Simulation summary

| Compound | Symmetry | System | experimental value | Functional | Result |
|---|---|---|---|---|---|
| Pb₂TlRbCl₆ | R3, No. 146 | same cell size and shape as KTlPb₂Cl₆ | - | LAK | theoretical VBM–CBM gap 3.52 eV |
| Hg₆CdS₇ | R3m, No. 160 | - | - | PBEsol | G_VRH 15.88 GPa; aggregate Young's modulus Y (VRH) 43.80 GPa; elastic stiffness constant C11 87.85 GPa; elastic stiffness constant C12 49.84 GPa; elastic stiffness constant C13 43.94 GPa; elastic stiffness constant C33 93.00 GPa |
| SnInAg₂Sb₂ | R3m, No. 160 | under uniaxial strain of -2.25% in the [0001] direction | - | WC | density of states within about 0.2 eV of the Fermi energy 0.389 states/eV per atom |
| C₃Si₅ | R3m, No. 160 | - | - | optB88-vdW | density of states within about 0.2 eV of the Fermi energy 0.154 states/eV per atom |
| wurtzite BeO | P6₃mc, No. 186 | ε_biax = -2% in the (101̄0) plane | unstrained BeO (P63mc): band gap 10.6 eV | DD-RSH-CAM | theoretical VBM–CBM gap 12.26 eV |
| Zn₄WTi | P4/mmm, No. 123 | - | - | r2SCAN | ρλ along the c-axis 40.48 10⁻¹⁶ Ω m² |
| ordered Mg₀.₄Hg₀.₆S | R3̄m, No. 166 | - | - | r²SCAN+SOC | volume per atom 19.7 A^3/atom |
| In₃Zn₃Co₃Zr₂Hf | Imm2, No. 44 | ε_biax = +1% in the (001) plane | - | HSEsol | total energy per atom referenced to zero strain 1.114 meV/atom; mean in-plane normal stress in the tension-positive convention 1.137 GPa |